Computed values

According to PBEsol, the (100) surface of rock-salt HfC (space group Fm-3m) has a workfunction of 4.2 eV. Measurements on the (100) surface of HfC (Fm-3m) find a work function of 3.26 eV (single crystal, (100) face, emitter tip, from Fowler-Nordheim slope and energy distribution, field emission). At the r²SCAN level, the (213) surface of ScRh2Sb (space group I4/mmm) shows a workfunction of 3.6 eV. According to r²SCAN, a Ga3PtRu2(131) slab (space group Cmmm) has a workfunction of 4.8 eV. According to r²SCAN, the (0001) surface of CaTi6C3O6 (space group P-31m) has a workfunction of 1.1 eV. At the r²SCAN level, a Ni2CoB(122) slab (space group Pnma) shows a workfunction of 4.8 eV. According to PBEsol, a Ni3CaB2(10-11) slab (space group P6/mmm) (spin polarisation off) has a workfunction of 3.6 eV. According to r²SCAN, a Ga19Ca5Si(100) slab (space group I4) has a workfunction of 3.7 eV. At the r²SCAN level, a Co7Ge2(11-20) slab (space group P-3m1) shows a workfunction of 4.8 eV. At the r²SCAN level, the (001) surface of MgNi2Si2 (space group I4/mmm) (no spin) shows a workfunction of 3.4 eV. According to r²SCAN, an Au6Ti2Hf(310) slab (space group Immm) has a workfunction of 4.7 eV. According to r²SCAN, a GaNb3Si5(03-32) slab (space group P3121) has a workfunction of 4.4 eV. At the r2SCAN+rVV10 level, a Sc6S7(0001) slab (space group P-3) shows a workfunction of 4.3 eV. At the r2SCAN+rVV10 level, an Os2TaHf(111) slab (space group Fm-3m) shows a workfunction of 3.5 eV. According to r²SCAN, the (001) surface of Y2Pt (space group Pnma) has a workfunction of 2.8 eV. According to r²SCAN, an AuPt4La(100) slab (space group F-43m) has a workfunction of 3.8 eV. According to r²SCAN, the (02-21) surface of Nb6Tc7Al (space group R-3) has a workfunction of 4.0 eV. At the r²SCAN level, an AlPtBa(0001) slab (space group P-6m2) shows a workfunction of 1.8 eV. According to r²SCAN, a V3C(131) slab (space group Cmcm) has a workfunction of 3.8 eV. At the r2SCAN+rVV10 level, an In2SrP2(10-10) slab (space group P63/mmc) shows a workfunction of 3.3 eV. At the r2SCAN+rVV10 level, the (310) surface of La3CoC4 (space group C2/m) (no spin) shows a workfunction of 2.7 eV. At the r²SCAN level, the (0001) surface of YCo (space group R-3m) shows a workfunction of 3.0 eV. At the r²SCAN level, a Ta2InS4(010) slab (space group Pmm2) shows a workfunction of 4.0 eV. According to r²SCAN, an AlMn3(100) slab (space group I4/mmm) has a workfunction of 4.5 eV. According to r²SCAN, the (100) surface of MoAlSi (space group C2) has a workfunction of 4.5 eV. According to r²SCAN, a Sn5In2Ni2Nd3(110) slab (space group Cmmm) (spin polarisation off) has a workfunction of 4.1 eV. According to r²SCAN, a triniobium germanide(221) slab (space group P4/mmm) has a workfunction of 4.5 eV. According to r²SCAN, a GaTaSb(001) slab (space group P4/nmm) has a workfunction of 4.7 eV. According to r²SCAN, a Cu2MgSc2(210) slab (space group P4/mbm) has a workfunction of 3.5 eV. According to PBEsol, a Ni4Co2Ac3B6C3(116) slab (space group I4/mmm) (spin polarisation off) has a workfunction of 3.3 eV. According to r²SCAN, a hexagonal Laves phase Os2Ce(10-12) slab has a workfunction of 3.3 eV. At the r²SCAN level, the (210) surface of Co2SiP (space group P21/c) (no spin) shows a workfunction of 5.0 eV. At the r²SCAN level, a Hf3Sc2(100) slab (space group Cmcm) shows a workfunction of 3.1 eV.